DFT (PBEsol) predicts that a single Si adatom on Zr(0001) has a distance to the nearest Zr atom (at the easiest hop's saddle) of 2.59 Å, a height above the clean surface's outermost atom (at the easiest hop's saddle) of 1.82 Å and a magnitude of its Hirshfeld spin moment (at the easiest hop's saddle) of 0.00 μB.